First-principles data

free pair of neutral gallium and hafnium atoms, state: lowest found, energy reference: free atoms | scalar-relativistic CCSD(T) (remark: not checked against measurements) | interaction energy (0.9 Å apart) 267.3 eV
vacancy-compensated Ca-doped Pca2₁ Hf0.5Zr0.5O2, Ca on 9.38% of cation sites and vacancies on 4.69% of O sites, zero external stress, one Zr15Hf14Ca3O61 SQS supercell, one domain, index 1 for the long axis and 3 for the polar axis, pointing along P relative to fluorite | r2SCAN+rVV10 (remark: not checked against measurements; a more distorted form of the stress-free polar phase is lower) | piezoelectric constant d33,f of a clamped film (along c) -1.47 pm/V
an O vacancy near the interface of amorphous SiO2 on amorphous InGaZnO4 (model 2), 0.4 Å into the amorphous SiO2 from interface 1, total charge +2, reaction: H in the O vacancy + H on a nearby anion → the vacancy + H2 | HISS (remark: one path at one site in one model; not checked against measurements) | forward barrier 1.96 eV | reverse barrier 0.01 eV | reaction energy (final less initial state) 1.95 eV
Mo2N in I41/amd, Ag migration by the interstitial mechanism | PBEsol on r2SCAN geometries (remark: not checked against measurements; the host's order may not be its lowest; the perfect host can distort, which makes this less sure; a lower, rearranged form of the interstitial may be missing) | migration barrier (in all three dimensions) 2.22 eV | solution energy at the highest saddle (against bulk Ag) 7.97 eV
Mn impurity in the Σ27 (115)/[1-10] symmetrical tilt grain boundary of fcc Cu, solute concentration at the boundary of 1 atom/1.00 nm² | r2SCAN meta-GGA (remark: this method missed its lab check) | segregation energy from a substitutional site in bulk Cu (negative if bound) (most stable site) -0.30 eV
O3 on the bare TiN(100) surface, adsorbed as the whole molecule, 0.86 per square nanometre | r2SCAN+rVV10 (remark: at best metastable, as a reacted form is lower in r2SCAN+rVV10) | shortest bond from adsorbate O to surface Ti 1.88 Å | largest change in O-O bond length on adsorption 0.172 Å
P substituting for Si at the coincidence interface of Si-terminated CoSi2(111) with two sheets of graphene, solute coverage of one atom per 1.10 nm², surface unit cells matched 3:7, relative rotation 10.9°, 0.1% and 0.1% strain on graphene | rev-vdW-DF2 (remark: not checked against measurements; an idealized interface, with no sites tried inside the graphene) | segregation energy from a substitutional site in bulk CoSi2 (negative if bound) (most stable site) -0.74 eV
otherwise clean GaN(10-10), reaction CH3* + H* → CH4(g) (recombinative desorption) at two bonded surface atoms (Ga-CH3 and N-H), 1.32 nm² cell | HSE06-D3(BJ)//r2SCAN+rVV10 (remark: r2SCAN+rVV10 missed its lab check on barriers) | activation barrier 2.45 eV | reverse barrier (from the adsorbed products) 1.00 eV
AlHMe2 adsorbed on bare C54-TiSi2(001), adsorbed as the whole molecule, 0.64 per square nanometre | r2SCAN+rVV10 (remark: not checked against measurements; the thin slab distorts; counts from the monomer, though the vapour can be largely dimers; the surface is metastable, as it has a lower form; at best metastable, as a reacted form is lower in r2SCAN+rVV10) | adsorption energy (negative if bound) -2.25 eV
InGaZnO4 in the amorphous state, reaction Ga-O + H2 → Ga-H + H-O of one molecule with one Ga-O bond, at one 2.13 Å bond picked for a low transition state, with the attacked Ga bonded to 5 O, and the leaving O to 2 Zn, 1 In and 1 Ga at angles of 93°, 121° and 129° to the bond | r2SCAN+rVV10 (remark: this method missed its lab check on reaction energies; a learned potential made the glass; the search is unsure in glasses with a metal; reducing the cations instead may be far more favourable) | reaction energy (from the free gas and the empty glass, negative if favourable) 0.68 eV
Pt2Al3 in P-3m1, Pt on Al's site paired with one Al vacancy | PBEsol + transition-state theory with r2SCAN vibrations (remark: the same calculation in r2SCAN missed its lab check on diffusion in compounds; its lowest form is 2 × Al vacancy plus Pt interstitial; a lower path may exist) | log10 of the defect's own diffusion coefficient in cm²/s at 300 °C (along c) -12.8
fragmentation of adsorbed Al(CH3)2Cl2 into Al(CH3)Cl2 and CH3 adspecies on Al-terminated Al3Ti(110) | rev-vdW-DF2 (remark: this method missed its lab check) | activation barrier from the adsorbed reactant 1.05 eV
gas-phase reaction PCl3 + HF → PFCl2 + HCl | transition-state theory on CCSD(T)//PBE0-D3(BJ) (remark: not checked against measurements; the barrier from the reactants' complex may be much higher) | log10 of the rate per molecule in s⁻¹ under 100 Pa of the co-reactant (200 °C) -13.7 | log10 of the rate per molecule in s⁻¹ under 100 Pa of the co-reactant (300 °C) -10.7 | log10 of the rate per molecule in s⁻¹ under 100 Pa of the co-reactant (400 °C) -8.6
porous low-k organosilicate glass (SiCOH) with two methyl groups per three Si atoms (simulated as Si27C18O45H54), reaction Si-O + NH3 → Si-NH2 + H-O of one molecule with one Si-O bond, for a single site chosen for its low-energy product, bond length 1.63 Å, the Si under attack bound to 3 O and 1 C and the departing O to 2 Si at 138° to that bond | PBE0-D3(BJ) on r2SCAN+rVV10 geometries (remark: barely checked against measurements; the glass is a bond-switching model; probably about 0.2 eV too low, to judge by coupled cluster on molecules) | transition-state energy (relative to the free gas and the empty glass) 1.37 eV | activation barrier (from the molecule's lowest state beside the bond) 1.72 eV
Cl_S in the top S plane paired with the nearest-site Cl_S in the bottom plane of free-standing ML 2H-MoS2 | dielectric-dependent range-separated hybrid r2SCAN (remark: such values missed their lab check) | transition level above valence band (0/-1) 2.64 eV | transition level below conduction band (0/-1) 0.11 eV | transition level relative to the vacuum level (0/-1) -4.02 eV
monoclinic (P21/c) HfO2 with Al on 12.5% of the cation sites and compensating vacancies on 3.12% of the O sites, clamped to the polar phase's (111) plane at -2% biaxial strain, in its own lowest orientation, one quasi-random Hf28Al4O62 cell | r2SCAN+rVV10 | density 9.430 g/cm³ | effective polar phonon frequency 327 cm-1
reaction Ru(cyclo[CH2CHCHCHCHCH])* → Ru* + cyclo[CH2CHCHCHCHCH]* on Ru(0001) precovered with 9.8 O per nm², surface cell area 1.02 nm² | RPBE//rev-vdW-DF2 (remark: the layer rearranges into a higher form than its reference, and a lower one may exist; an adsorbed state may be short-lived; the barrier may be too high, as the path starts above the reactants' lowest state; DFT didn't follow the whole path) | reverse activation barrier from the separately adsorbed products 1.73 eV
cubic zinc-blende GaN with 16.7% of the cations substituted by Sc, zero external stress, random alloy modelled by one Ga40Sc8N48 SQS | r2SCAN meta-GGA | lattice constant a 4.562 Å
a-TiO2 with an OH site density of 4.1 sites/nm², reaction [C5H7O2]* + HfCl4 → Cl* + [C5H7O2]HfCl3* at a full inhibitor layer of acetylacetone (enol) (bound by Hacac + OH* → C5H7O2* + H2O; 2.0 per nm²), 1.46 nm² supercell | optB88-vdW//r2SCAN+rVV10 (remark: not checked against measurements; one patch of a glass that a learned potential made) | reaction energy (from the separated reactants to the adsorbed products) -1.08 eV
gaseous RhCp, name: (cyclopentadienyl)rhodium | ωB97M-V//ωB97X-D3(BJ) | Rh 5s share of the extra electron's orbital in the relaxed anion 84 % | share of the extra electron's orbital in the relaxed anion that lies outside the free atoms' occupied shells 12 % | root-mean-square radius of the extra electron's orbital in the relaxed anion 2.5 Å
gas-phase dissociative electron attachment e⁻ + AlMe2(NMe2) → AlMe(NMe2) + CH3⁻ | B2GP-PLYP-D3(BJ)//ωB97X-D3(BJ) (remark: not checked against measurements) | thermochemical threshold energy at 0 K 3.54 eV
H-passivated Si(100)-2×1 surface made up of H–Si–Si–H dimers, band of the bend of SiH bonded to three Si (4 modes per cell) at the reacting site before the step Si-H* + HfBr4 → Si-HfBr3* + HBr, cell area 1.2 nm² | r2SCAN+rVV10 | harmonic wavenumber (intensity-weighted mean) 619 cm-1 | harmonic wavenumber with D in place of H 458 cm-1
gaseous Li(dmap), dmap: 1-dimethylamino-2-propoxo | PBE0-D3(BJ) | Li-O distance (centre to ligand) 1.695 Å | Li-N distance (centre to ligand) 2.028 Å | intrinsic atomic orbital charge on the central Li 0.87 e | Bader charge on the central Li 0.90 e
free pair of neutral calcium and cadmium atoms, state: lowest found, energy reference: free atoms | scalar-relativistic r2SCAN (remark: not checked against measurements) | interaction energy (3.25 Å apart) -0.086 eV
aqueous cleavage of the Ga-N bond of [Ga(OH)3-NH2]⁻ (a cluster model of GaN in an alkali) by F⁻, explicit solvation by 3 extra H2O, etchant conc. 1 M, alternate mechanism to the lowest found, via initial addition of the new ligand to the metal | ωB97M-V/SMD//B3LYP-D4 (remark: this method missed its lab check; continuum solvation is poor at so high a charge; the metal has fewer neighbors than in many solids, so may react far more easily than its film; the metal may hold too few waters; ωB97M-V's barriers on metals are below measured ones) | Gibbs energy barrier at 25 °C (largest rise from the reactants or any minimum reached first) 51.0 kJ/mol
TiN(100) (bare) versus OH-terminated a-SiO2 at 4.1 per nm², initial uptake of tetrakis(dimethylamido)molybdenum after the inhibitor acetic acid (100 Pa; a full layer wherever it stays), precursor partial pressure 10 Pa | transition-state theory on r2SCAN+rVV10 (no better than guessing on published processes) (remark: this method missed its lab check on sticking probabilities; first steps on ideal surfaces, not a film's selectivity; one patch of a glass that a learned potential made; the limits are for a further step that takes 1 s or no time; the slab has a lower form; this approach missed its lab check on selectivity; uptake on SiO2 is rough; uptake on TiN(100) may be too low) | lower limit of log10 of the uptake rate on TiN(100) over that on SiO2 (150 °C) -35.6 | lower limit of log10 of the uptake rate on TiN(100) over that on SiO2 (250 °C) -29.1 | upper limit of log10 of the uptake rate on TiN(100) over that on SiO2 (150 °C) -31.4 | upper limit of log10 of the uptake rate on TiN(100) over that on SiO2 (250 °C) -25.8
vacancy-compensated Sr-doped Pca2₁ HfO2, Sr on 3.12% of cation sites and vacancies on 1.56% of O sites, (111)-oriented film, ε = -2% (biaxial), one Hf31SrO63 special quasirandom structure, monodomain, x1 along the long cell axis, x3 along P referenced to fluorite | DFT-LDA (remark: not checked against measurements) | piezoelectric constant e33 -2.02 C/m² | piezoelectric constant e31 -1.01 C/m² | piezoelectric constant e32 -1.67 C/m² | piezoelectric constant e15 -0.09 C/m² | piezoelectric constant e24 0.66 C/m²
F on O's site in amorphous In-Ga-Zn oxide (In:Ga:Zn = 10:1:1), at an O site originally bonded to Ga at 1.84 Å, In at 2.04 Å, In at 2.14 Å, Fermi level at the conduction band minimum, against ½F2 and ½O2 | r2SCAN meta-GGA (remark: a learned potential made the glass; not checked against measurements; one site in one model) | formation energy (charge +1) -1.15 eV
polar orthorhombic (Pca21) ZrO2 with Ce on 6.25% of the cation sites, (111)-oriented film, ε = +1% (biaxial), one Zr30Ce2O64 special quasirandom structure, monodomain, x1 along the long cell axis, x3 along P referenced to fluorite | r2SCAN meta-GGA (remark: not checked against measurements) | elastic constant C11 303 GPa | elastic constant C22 371 GPa | elastic constant C33 368 GPa | elastic constant C23 121 GPa | elastic constant C13 88 GPa | elastic constant C12 115 GPa
polar orthorhombic (Pca2_1) ZrO2, Al on 6.25% of cation sites, Sc on 6.25% of cation sites, compensating O vacancies on 3.12% of O sites, zero external stress, random alloy modelled by one Zr28Al2Sc2O62 SQS | r2SCAN+rVV10 (remark: a more distorted form of the stress-free polar phase is lower) | volume per cation site 33.64 Å³ | mean polar displacement of the anions from their fluorite sites 0.203 Å
WF6 + SiCl3 → WF5 + SiCl3F (abstraction, gas phase) | ωB97X-D3(BJ) | reaction entropy at 298 K and 1 bar 33.8 J/(mol K) | zero-point contribution to the reaction enthalpy -1.0 kJ/mol
wurtzite ZnO containing 16.7 at.% strontium relative to total cations, cell and ions relaxed to zero stress, one Zn40Sr8O48 SQS cell, single ferroelectric domain | DFT (PBEsol) (remark: not checked against measurements) | piezoelectric constant e33 1.29 C/m² | piezoelectric constant e31 -0.63 C/m² | piezoelectric constant e15 -0.47 C/m² | piezoelectric constant e31,f of a clamped film -1.40 C/m²